Simulation summary

r2SCAN+rVV10 gives the reaction As (second layer) + Si (top layer) → As (top layer) + Si (second layer) (direct exchange between the top two layers; the two bonded atoms swap places directly, with no adatom or vacancy to help) on clean Si(001)-2x1 with its in-plane lattice constant changed by −1.5% (slab model with a 2.29 nm² lateral cell) (remark: not checked against measurements) an activation barrier of 1.07 eV and an E<sub>a</sub>,rev of 2.12 eV.
ωB97M-V//ωB97X-D3(BJ) gives the gas-phase EI fragmentation pathway RhI(CO)<sub>2</sub> + e⁻ → Rh(CO)<sub>2</sub> + I⁺ + 2e⁻ (remark: not checked against measurements; includes a large, rough spin-orbit shift) a thermochemical onset at 0 K of 12.86 eV.
r2SCAN+rVV10 gives Fe dopant on the Ti sublattice at the (100)-plane 180° domain wall in tetragonal PbTiO<sub>3</sub> (under SrTiO<sub>3</sub> epitaxial constraint on a and b, charge state -1, defect at (0.5, 0.5, 0.5) in paraelectric-cell coordinates, wall area per defect 65 Å², wall advancing as a flat plane) (remark: not checked against measurements) a pristine-wall migration barrier for the same area of wall of 0.317 eV.
DFT-r2SCAN predicts that the 11 O atoms (those within 4 Å of the defect) at an O vacancy holding one H (charge -1; as H on metal; the missing O was bonded to 4 Zn; nearest metals Zn at 1.8 Å, Zn at 1.9 Å, Zn at 2.4 Å, Zn at 2.6 Å and Zn at 3.2 Å) in amorphous indium zinc oxide with an atomic In:Zn ratio of 1:5 (remark: not checked against measurements; a learned potential made the glass; it may ionize in a larger cell; metals trap two of the electrons, and in HSE06 such forms are almost never as stable as charge +1; without the cell's charged background, about 0.2 eV higher per unit of positive charge) has a mean initial-state O 1s core-level shift (CLS) in binding energy vs. the same atoms without the defect of -0.07 eV.
HSE06-D3(BJ)//r2SCAN+rVV10 predicts that the etch step (*Si)2(*SiH)Si(OH) + HF(g) → (*Si)(*SiH)SiF(OH) + *SiH (HF breaking the Si-Si back bond) on Si(100)-(2×1) with one OH and one H on each dimer, all OH on the same side of the dimer row (periodic surface cell, 1.18 nm² in area) (remark: not checked against measurements) has a pre-reaction adsorption energy, negative for a bound state of -0.68 eV, a reaction energy ΔE<sub>r</sub> from the isolated reactants to the product of -0.67 eV and a reaction energy from the separated reactants to the product, at the best site found of -0.75 eV.
DFT-r2SCAN gives Ni at the Cu(111)/TaN(0001) coincidence interface with Ta-terminated WC-type TaN (substitutional at the Cu site under greatest compression, 0.66 nm² per solute, 4:3 supercell matching, rotation 30°, in-plane strain in TaN of -0.6% and -0.6%) (remark: not checked against measurements; an idealized interface, with no sites tried inside the TaN) an E<sub>seg</sub> relative to a substitutional site in bulk Cu (negative if bound) of 0.00 eV.
ωB97M-V//ωB97X-D3(BJ) predicts that the gas-phase dissociation CH2=CMeCOOMe⁺ → CH3C(CH2)C(O)OCH2 + H⁺ (parent molecule: methyl methacrylate) (remark: not checked against measurements; a structure keeps a stray imaginary mode) has a dissociation energy (T = 0 K) of 8.23 eV.
rev-vdW-DF2 predicts that the reaction chain-C6* → CCCC* + C2* on Al-terminated RuAl(100) (chain-C6: a chain of bare carbon atoms) has a length of the breaking C-C bond at the TS of 1.93 Å, a magnitude of the imaginary frequency at the transition state in the rigid-slab approximation of 362 cm^-1, a Bader charge on the adsorbate in the transition state (net) of -4.89 e and a ΔE<sub>ZPE</sub>‡ for the forward reaction of -0.11 eV.
DFT-PBEsol predicts that AuY [Cmcm, #63] (r2SCAN-optimized geometry with lattice parameters a < c < b) has an a-axis ρ₀λ figure of merit in the constant-mean-free-path approximation of 14.2 ×10⁻¹⁶ Ω m², a resistivity–mean free path product for transport along b, constant-λ approximation of 17.2 ×10⁻¹⁶ Ω m², a ρ₀λ product along c (constant mean free path approximation) of 15.6 ×10⁻¹⁶ Ω m² and a ρλ (constant λ, from direction-averaged σ) of 15.6 ×10⁻¹⁶ Ω m².
RPBE predicts that W<sub>2</sub>N [I4<sub>1</sub>/amd, #141] (remark: not checked against measurements; the lattice has imaginary phonons at 295 K in one or more functionals) has a spin-summed Fermi surface area of 35.9 Å⁻², an average Fermi velocity of 5.15 ×10⁵ m/s and a DOS at E<sub>F</sub> of 0.578 states/(eV atom).
r2SCAN ΔSCF predicts that a hydrogen–aluminum defect pair (H<sub>i</sub>–Al<sub>Ga</sub>) in ZnGaInO<sub>4</sub> [P2/m, #10] (Ga and Zn ordered in rows, charge +1, atom: O with 1 H at 0.97 Å, 1 Al at 1.86 Å and 2 Zn at 2.11 to 2.12 Å, 1.0 Å from the defect) (remark: such values missed their lab check) has an O 1s core-level shift relative to the same site in the perfect crystal of 2.38 eV, an O 1s XPS chemical shift vs. the mean of all oxygen sites in the defect-free crystal of 2.45 eV, an O 1s initial-state CLS vs. the equivalent site in defect-free bulk of 1.57 eV and a final-state contribution to the O 1s core-level shift relative to the same site in the perfect crystal of 0.81 eV.
HSE06-D3(BJ)//r2SCAN+rVV10 predicts that the reaction Ni* + TiCl4(g) → [1 Ti in Ni's place, with 2 Cl adsorbed]* + NiCl2(g) at a top Ni atom (originally bonded to 5 O) on clean (100) surface of NiO (periodic surface cell, 1.38 nm² in area) (remark: not checked against measurements) has a ΔE of the conversion reaction of -1.16 eV.
LC-ωPBE gives a Ga dangling bond (backed by three N) near the interface of Si3N4 on the polar faces of GaN (0.6 Å into the GaN from interface 1, the Ga face, (0001), of GaN against Si3N4, total charge 0, reaction: Ga• + H2 → Ga-H + H) (remark: one path at one site in one model; a route with other bond changes is lower; the released atom ends up bonded, not free; an end point may not be fully relaxed; more than one step, with one saddle converged; not checked against measurements) an E<sub>a</sub>,rev of 0.29 eV.
r2SCAN with semicore states predicts that a Zn atom (bonded to 4 O at 1.91 to 2.00 Å) (the higher in coupling of 2 such) in amorphous multicomponent oxide with In, Ga and Zn cations in a mole ratio of 4:2:3 (sample 3, generated by quenching, no defect introduced) (remark: such values missed their lab check; a learned potential made the glass) has a C_Q (e²qQ/h) of ⁶⁷Zn of 18.8 MHz.
PBEsol ΔSCF on r2SCAN+rVV10 geometries predicts that a surface O atom (bonded to 5 Al; 2.2 Å below the adsorbate-free surface's top heavy atom; one of 2 alike) beside reacted SiH2 (split into Si (on O) and 2 × H (on Al)) on bare α-Al<sub>2</sub>O<sub>3</sub> (0001) substrate (adsorbed at an areal density of 0.73/nm²) (remark: its lab check passed, but had no case like this; other products may be lower) has an O 1s binding energy (referenced to the vacuum level of the adsorbate-free surface, calibrated to one measured line) of 535.83 eV and an O 1s binding energy shift relative to the substrate peak of 0.37 eV.
a collision-limit estimate on r2SCAN-D4//PBE0-D3(BJ) gives the gas-phase reaction Ti(NMe2)3(OEt) → Ti(NMe2)3 + OEt (remark: not checked against measurements) a log10 of the upper limit to the high-pressure-limit rate constant (s⁻¹) at 200 °C of -28.3, a log10 of the upper limit to the high-pressure-limit rate constant (s⁻¹) at 300 °C of -19.9 and a log10 of the upper limit to the high-pressure-limit rate constant (s⁻¹) at 400 °C of -14.0.
PBE0-D3(BJ)/SMD//B3LYP-D4 gives the aqueous cleavage of the Al-O bond of Al(OH)2(H2O)-OSi(OH)3 (a cluster model of a silicate of Al) by NH2OH (by its O) (explicit solvation by 3 further H2O, 1 mol dm⁻³ etchant, mechanism in which the metal first coordinates the new ligand) (remark: this method missed its lab check; the metal has fewer neighbors than in many solids, so may react far more easily than its film; the metal may hold too few waters; ωB97M-V's barriers on metals are below measured ones; forms with a further bridge, which can be much lower, were left out) a ΔG‡ at 25 °C (maximum rise in G from the reactants or any prior minimum) of 57.8 kJ mol⁻¹ and a log10 of the per-bond transition state theory rate in s⁻¹ at 25 °C in 1 M etchant of 2.7.
PBEsol on rescaled r2SCAN geometries predicts that a freestanding 0.64 nm (0001) film of Ru [P6<sub>3</sub>/mmc, #194] (3 monolayers) (remark: this method missed its lab check on elements' work functions) has a work function Φ of 5.10 eV.
DFT-r2SCAN predicts that wurtzite AlN with 8.33% In on the cation sublattice ((0001) film with ε<sub>xx</sub> = ε<sub>yy</sub> = +1% in the film plane, one Al<sub>44</sub>In<sub>4</sub>N<sub>48</sub> SQS supercell, all dipoles reversed together via the layered hexagonal structure) (remark: not checked against measurements) has a polarization switching barrier of 402.6 meV per formula unit, an energy offset of the reversed-polarization state from the starting state, without dopant migration of 0.1 meV per formula unit and a ½ΔP on switching, c-axis component of 127.7 μC cm⁻².
r2SCAN + dilute-defect thermodynamics predicts that the copper self-interstitial in Al<sub>3</sub>Cu<sub>2</sub> [P-3m1, #164] (remark: not checked against measurements) has a low-temperature effective formation energy at exact stoichiometry of 0.40 eV.
harmonic transition-state theory on r2SCAN+rVV10//rev-vdW-DF2 predicts that (CH<sub>3</sub>)<sub>3</sub>CNH<sub>2</sub>* → (CH<sub>3</sub>)<sub>3</sub>CNH* + H* on the N-terminated ε-TaN(10-11) surface (remark: the same calculation in rev-vdW-DF2 missed its lab check on barriers) has a log10 of the forward rate coefficient in s⁻¹ at 200 °C of 5.7, a log10 of the forward rate coefficient in s⁻¹ at 300 °C of 7.0, a log10 of the forward rate coefficient in s⁻¹ at 400 °C of 7.9, a 300 °C reverse rate constant per site at unit coverages, log10(k/s⁻¹) of -4.0 and a base-10 logarithm of the reactive sticking coefficient at 300 °C of 0.0.
a collision-limit estimate on PBE0-D3(BJ) gives the gas-phase reaction Ru(CO)4(PMe3) → Ru(CO)3(PMe3) + CO (remark: not checked against measurements) a log10 of the upper limit to the high-pressure-limit rate constant (s⁻¹) at 200 °C of 1.7, a log10 of the upper limit to the high-pressure-limit rate constant (s⁻¹) at 300 °C of 4.7 and a log10 of the upper limit to the high-pressure-limit rate constant (s⁻¹) at 400 °C of 6.8.
r2SCAN-D4/SMD//B3LYP-D4 gives HF-mediated Si–N bond breaking with H<sub>3</sub>O⁺ participation in the Si(OH)<sub>3</sub>-NH<sub>2</sub> cluster model of SiN_x in aqueous media (extra explicit H2O: 3, etchant: 1 mol/L, preassociated, mechanism: associative) (remark: this method missed its lab check; the change with temperature is unreliable; ωB97M-V's Si-N barriers are far below those from measured etch rates) a log10 of the per-bond transition state theory rate in s⁻¹ at 80 °C with 1 M preformed etchant complex of 9.0.
PBE0-D3(BJ)//ωB97X-D3(BJ) gives the gas-phase dissociative electron attachment e⁻ + Ru(allyl)2(cod) → Ru(allyl)(cod)⁻ + allyl (cod: 1,5-cyclooctadiene) (remark: not checked against measurements) a thermochemical onset at 0 K of 1.13 eV.
DFT-HSE06 gives Rh<sub>5</sub>Ti<sub>3</sub> [Pbam, #55] (relaxed using the r2SCAN functional, c the shortest axis and b the longest) a G/A (ballistic) across (001) of 0.405 ×10¹⁵ S/m², a G/A (ballistic) across (100) of 0.339 ×10¹⁵ S/m², a G/A (ballistic) across (010) of 0.431 ×10¹⁵ S/m², a G/A (ballistic) across (110) of 0.359 ×10¹⁵ S/m², a G/A (ballistic) across (101) of 0.375 ×10¹⁵ S/m² and a G/A (ballistic) across (011) of 0.408 ×10¹⁵ S/m².
ωB97M-V/SMD//B3LYP-D4 with 12 explicit outer waters gives the aqueous species Ni(C<sub>6</sub>H<sub>15</sub>NO<sub>3</sub>)(H<sub>2</sub>O)<sub>2</sub>²⁺ (octahedral, triplet, ligand bound by 3 alcohol OH and 1 amine N, protonated at coordinated alcohol O ×3; ligand, in any protonation state: triethanolamine) a net intrinsic atomic orbital charge of the outer-sphere water molecules of 0.47 e.
HSE06 on r2SCAN+rVV10 geometries predicts that (Gd, Nb)-codoped t-HfO<sub>2</sub> (P42/nmc) with dopants on 12.5% and 12.5% of cation sites, respectively (zero stress, one Hf<sub>24</sub>Gd<sub>4</sub>Nb<sub>4</sub>O<sub>64</sub> special quasirandom structure (SQS)) (remark: not checked against measurements; 4f levels left out) has a HOMO energy relative to the polar Pca2_1 phase, anion-aligned of -0.07 eV and a conduction band minimum relative to that of the polar Pca21 phase (aligned at the anions) of 0.16 eV.
transition-state theory on r2SCAN+rVV10 predicts that the reaction imidazole → N2C3H3* + H* (by N-H scission) on amorphous HfO<sub>2</sub> with 6.7 OH/nm² (1.19 nm² slab cell, gas phase at 10 Pa) (remark: this method missed its lab check on sticking probabilities; one patch of a glass that a learned potential made; with estimated vibrations) has a lg(A/s⁻¹) for the forward reaction of the adsorbed reactant, T = 250 °C of 12.8 and a common logarithm of the forward reaction rate coefficient (per second, from the adsorbed state) at 250 °C of 7.8.
PBEsol on r2SCAN geometries predicts that an extra Mg atom in amorphous Si2N2O (charge +2, Fermi level at mid-gap, mean over cells' lowest sites) (remark: not checked against measurements; a learned potential made the glass; the guest binds to a flaw of the glass in some cells) has a formation energy with μ_Mg = E(bulk Mg) of -0.12 eV and a solution energy relative to a free magnesium atom of -1.83 eV.
HSE06 ΔSCF on r2SCAN+rVV10 geometries gives a surface O atom (bonded to 2 Si, and to Hf of the adsorbate; 0.6 Å below the adsorbate-free surface's top heavy atom) beside intact adsorbed HfCp(NMe2)3 on dried amorphous SiO<sub>2</sub> substrate with exposed, strained silicon sites and 1.4 × 10¹⁴ free OH groups per cm² (adsorbed at an areal density of 0.69/nm²) (remark: its lab check passed, but had no case like this; one small patch, and a learned potential made the glass; the surface is metastable, as it has a lower form; partly dissociated, with a bond stretched by over 18%) an O 1s binding energy (referenced to the vacuum level of the adsorbate-free surface, calibrated to one measured line) of 537.02 eV and an O 1s binding energy shift relative to the substrate peak of -1.14 eV.
transition-state theory on optB88-vdW//r2SCAN+rVV10 predicts that MoCl5 adsorbed on a full inhibitor layer of acetylacetone (enol) (bound by Hacac + OH* → C5H7O2* + H2O; 2.0 per nm²), less one molecule per cell, on amorphous TiO<sub>2</sub> with 4.1 OH/nm² (1.46 nm² of surface per supercell) (remark: not checked against measurements; one patch of a glass that a learned potential made; with estimated vibrations) has a molecular desorption activation energy from the local Arrhenius slope at 400 °C of 1.20 eV, a lg(k<sub>des</sub>/s⁻¹), molecular desorption, T = 250 °C of 5.7, a lg(k<sub>des</sub>/s⁻¹), molecular desorption, T = 400 °C of 8.2 and a lg(k<sub>des</sub>/s⁻¹), molecular desorption, T = 550 °C of 9.9.
r2SCAN-D4//ωB97X-D3(BJ) gives the gas-phase dissociative electron attachment e⁻ + MoCp2(OH)2 → MoCp2(OH)⁻ + OH (remark: not checked against measurements) a thermochemical onset at 0 K of 2.34 eV.